Computed values

| Formula | Space group | Theory | Result |
|---|---|---|---|
| Ga2 Sc1 Sr1 Zn2 | No. 164 | r2SCAN | scandium 3d occupation number per atom 2.1; occupied Sc 3d band centre relative to EF -2.11 eV; zinc 3d occupation number per atom 9.9; occupied Zn 3d band centre relative to EF -7.63 eV; gallium 4s occupation number per atom 1.5; occupied Ga 4s band centre relative to EF -6.65 eV |
| Ag5 La6 Sc1 | No. 65 | r2SCAN | lanthanum 5d occupation number per atom 2.4; occupied La 5d band centre relative to EF -1.48 eV; lanthanum 4f occupation number per atom 0.1; occupied La 4f band centre relative to EF -1.35 eV; scandium 3d occupation number per atom 1.6; occupied Sc 3d band centre relative to EF -0.75 eV |
| Mn9 Sc1 Zr2 | No. 5 | r2SCAN | scandium 3d occupation number per atom 1.9; occupied Sc 3d band centre relative to EF -1.66 eV; zirconium 4d occupation number per atom 3.3; occupied Zr 4d band centre relative to EF -1.74 eV; manganese 3d occupation number per atom 5.6; occupied Mn 3d band centre relative to EF -3.13 eV |
| Sr2NiAuAs2 | P-6m2 | r2SCAN | arsenic 4p occupation number per atom 4.4; occupied As 4p band centre relative to EF -2.78 eV |
| BiScIrO6 | P-31c | r2SCAN | bismuth 6s occupation number per atom 1.8; centre of gravity of the occupied Bi 6s states with respect to the top of the valence band -8.76 eV; bismuth 6p occupation number per atom 1.2; centre of gravity of the occupied Bi 6p states with respect to the top of the valence band -4.75 eV; scandium 3d occupation number per atom 1.2; centre of gravity of the occupied Sc 3d states with respect to the top of the valence band -3.81 eV |
| YPt6Sn | P4/mmm | r2SCAN | yttrium 4d occupation number per atom 2.2; occupied Y 4d band centre relative to EF -3.44 eV; platinum 5d occupation number per atom 9.0; occupied Pt 5d band centre relative to EF -3.21 eV; tin 5s occupation number per atom 1.4; occupied Sn 5s band centre relative to EF -8.09 eV |
| ordered Ga0.5Al0.5Cl2 | No. 52 | r2SCAN+rVV10 | gallium 4s occupation number per atom 2.0; centre of gravity of the occupied Ga 4s states with respect to the top of the valence band -2.05 eV; gallium 4p occupation number per atom 0.7; aluminum 3p occupation number per atom 1.5; chlorine 3p occupation number per atom 5.4; centre of gravity of the occupied Cl 3p states with respect to the top of the valence band -2.24 eV |
| Al1 In1 S3 | No. 36 | r2SCAN+rVV10 | indium 5s occupation number per atom 0.9; centre of gravity of the occupied In 5s states with respect to the top of the valence band -5.77 eV; indium 5p occupation number per atom 1.5; aluminum 3p occupation number per atom 1.6; sulfur 3p occupation number per atom 4.7; centre of gravity of the occupied S 3p states with respect to the top of the valence band -2.01 eV |
| Au1 Co1 Se2 | No. 194 | r2SCAN | cobalt 3d occupation number per atom 7.7; occupied Co 3d band centre relative to EF -2.13 eV; gold 5d occupation number per atom 9.6; occupied Au 5d band centre relative to EF -3.74 eV; selenium 4p occupation number per atom 4.5; occupied Se 4p band centre relative to EF -4.15 eV |
| As1 Bi1 Cs4 Na2 | No. 187 | r2SCAN+rVV10 | cesium 5p occupation number per atom 6.0; centre of gravity of the occupied Cs 5p states with respect to the top of the valence band -9.68 eV; bismuth 6s occupation number per atom 1.8; centre of gravity of the occupied Bi 6s states with respect to the top of the valence band -8.94 eV; bismuth 6p occupation number per atom 4.7; centre of gravity of the occupied Bi 6p states with respect to the top of the valence band -0.37 eV |
| Au1 In4 S3 | No. 59 | r2SCAN+rVV10 | gold 5d occupation number per atom 9.6; occupied Au 5d band centre relative to EF -4.95 eV; indium 5s occupation number per atom 1.3; occupied In 5s band centre relative to EF -5.35 eV; indium 5p occupation number per atom 1.6; sulfur 3p occupation number per atom 4.6 |
| Ni1 Rh1 S4 V1 | No. 74 | r2SCAN | nickel 3d occupation number per atom 8.6; occupied Ni 3d band centre relative to EF -2.10 eV; rhodium 4d occupation number per atom 7.8; occupied Rh 4d band centre relative to EF -2.81 eV; vanadium 3d occupation number per atom 3.7; occupied V 3d band centre relative to EF -2.10 eV |
| Hf3ZrCo | Cmmm | r2SCAN | hafnium 5d occupation number per atom 3.1; occupied Hf 5d band centre relative to EF -1.94 eV; zirconium 4d occupation number per atom 3.1; occupied Zr 4d band centre relative to EF -1.43 eV; cobalt 3d occupation number per atom 7.9; occupied Co 3d band centre relative to EF -2.17 eV |
| As3 Au1 Ca2 Cu4 | No. 115 | r2SCAN | arsenic 4p occupation number per atom 4.4; occupied As 4p band centre relative to EF -3.63 eV |
| Au2 Eu1 Sb2 Sr1 | No. 164 | r2SCAN+rVV10 | europium 5d occupation number per atom 1.6; europium 4f occupation number per atom 6.9; occupied Eu 4f band centre relative to EF -0.40 eV; gold 5d occupation number per atom 9.7; occupied Au 5d band centre relative to EF -5.34 eV; antimony 5s occupation number per atom 1.6 |
| NbPN3 | Amm2 | r2SCAN | niobium 4d occupation number per atom 3.2; occupied Nb 4d band centre relative to EF -4.21 eV; phosphorus 3p occupation number per atom 1.2; occupied P 3p band centre relative to EF -7.72 eV; nitrogen 2p occupation number per atom 4.2; occupied N 2p band centre relative to EF -5.11 eV |
| Fe4 Hf5 Ta1 | No. 123 | r2SCAN | hafnium 5d occupation number per atom 3.1; occupied Hf 5d band centre relative to EF -2.21 eV; tantalum 5d occupation number per atom 4.0; occupied Ta 5d band centre relative to EF -1.67 eV; iron 3d occupation number per atom 6.9; occupied Fe 3d band centre relative to EF -1.55 eV |
| Pt4 Sn3 Sr2 Zr1 | No. 115 | r2SCAN | tin 5p occupation number per atom 3.0; occupied Sn 5p band centre relative to EF -3.27 eV |
| In2 Ni2 Rh1 Sc5 | No. 127 | r2SCAN | scandium 3d occupation number per atom 1.9; occupied Sc 3d band centre relative to EF -2.06 eV; nickel 3d occupation number per atom 8.9; occupied Ni 3d band centre relative to EF -2.35 eV; rhodium 4d occupation number per atom 8.5; occupied Rh 4d band centre relative to EF -2.78 eV |
| Al4 Ba1 Pd2 Y1 | No. 38 | r2SCAN | aluminum 3p occupation number per atom 2.4; occupied Al 3p band centre relative to EF -2.71 eV |
| Ni1 O8 P2 Sb1 | No. 11 | r2SCAN+U | phosphorus 3p occupation number per atom 1.1; centre of gravity of the occupied P 3p states with respect to the top of the valence band -6.91 eV; oxygen 2p occupation number per atom 5.0; centre of gravity of the occupied O 2p states with respect to the top of the valence band -4.83 eV |
| Cs6 S4 Ti1 | No. 186 | r2SCAN+rVV10 | cesium 5p occupation number per atom 6.0; centre of gravity of the occupied Cs 5p states with respect to the top of the valence band -10.77 eV; titanium 3d occupation number per atom 2.7; centre of gravity of the occupied Ti 3d states with respect to the top of the valence band -2.82 eV; sulfur 3p occupation number per atom 5.2; centre of gravity of the occupied S 3p states with respect to the top of the valence band -3.54 eV |
| Ir2 La1 Mg3 Rh1 Y2 | No. 38 | r2SCAN | rhodium 4d occupation number per atom 8.8; occupied Rh 4d band centre relative to EF -2.24 eV; iridium 5d occupation number per atom 8.3; occupied Ir 5d band centre relative to EF -2.43 eV |
| In1 Mg1 Sc1 | No. 156 | r2SCAN | scandium 3d occupation number per atom 2.0; occupied Sc 3d band centre relative to EF -1.65 eV; indium 5s occupation number per atom 1.4; occupied In 5s band centre relative to EF -6.11 eV; indium 5p occupation number per atom 3.1; occupied In 5p band centre relative to EF -2.49 eV |
| In5 Mg6 Sn1 | No. 65 | r2SCAN | tin 5p occupation number per atom 3.3; occupied Sn 5p band centre relative to EF -3.05 eV |
| Mn1 S2 Sb1 | No. 166 | r2SCAN | manganese 3d occupation number per atom 5.2; occupied Mn 3d band centre relative to EF -3.69 eV; antimony 5s occupation number per atom 1.9; occupied Sb 5s band centre relative to EF -8.80 eV; antimony 5p occupation number per atom 2.8; occupied Sb 5p band centre relative to EF -3.20 eV |
| Mg2Zr2Zn | I4/mmm | r2SCAN | zirconium 4d occupation number per atom 3.5; occupied Zr 4d band centre relative to EF -1.34 eV; zinc 3d occupation number per atom 9.9; occupied Zn 3d band centre relative to EF -7.17 eV |
| ordered AgTe1.5S0.5 | No. 9 | r2SCAN+rVV10 | silver 4d occupation number per atom 9.8; centre of gravity of the occupied Ag 4d states with respect to the top of the valence band -4.29 eV; tellurium 5s occupation number per atom 1.9; centre of gravity of the occupied Te 5s states with respect to the top of the valence band -11.75 eV; tellurium 5p occupation number per atom 4.1; centre of gravity of the occupied Te 5p states with respect to the top of the valence band -3.59 eV |
| Ga2 Pt2 Ti3 | No. 12 | r2SCAN | titanium 3d occupation number per atom 2.8; occupied Ti 3d band centre relative to EF -1.95 eV; platinum 5d occupation number per atom 8.9; occupied Pt 5d band centre relative to EF -4.26 eV; gallium 4s occupation number per atom 1.1; occupied Ga 4s band centre relative to EF -7.09 eV |
| KCu4AsS4 | P21 | r2SCAN | arsenic 4p occupation number per atom 2.9; sulfur 3p occupation number per atom 4.8; centre of gravity of the occupied S 3p states with respect to the top of the valence band -3.93 eV |
| Ba1 Cu2 Te2 | No. 62 | r2SCAN+rVV10 | barium 5p occupation number per atom 6.0; centre of gravity of the occupied Ba 5p states with respect to the top of the valence band -14.05 eV; copper 3d occupation number per atom 9.9; centre of gravity of the occupied Cu 3d states with respect to the top of the valence band -2.71 eV; tellurium 5s occupation number per atom 1.8; centre of gravity of the occupied Te 5s states with respect to the top of the valence band -11.78 eV |
| Mn12 P7 Sc2 | No. 174 | r2SCAN | scandium 3d occupation number per atom 2.0; occupied Sc 3d band centre relative to EF -2.66 eV; manganese 3d occupation number per atom 5.8; occupied Mn 3d band centre relative to EF -2.57 eV; phosphorus 3p occupation number per atom 4.0; occupied P 3p band centre relative to EF -4.96 eV |